Computed values

We ran r2SCAN+rVV10 on Cs<sub>2</sub>S<sub>2</sub>O<sub>3</sub>·H<sub>2</sub>O (#12) and found that its magnetization M is 0.0 μB per atom.
We ran r²SCAN on ReOs (#51) and found that its magnetization M is 0.0 μB per atom.
We ran r²SCAN on BaZn<sub>2</sub>O<sub>3</sub> (#36) and found that its magnetization M is 0.0 μB per atom.
We ran r²SCAN on Ra2BaTiO5 (P4/mmm) and found that its magnetization M is 0.0 μB per atom.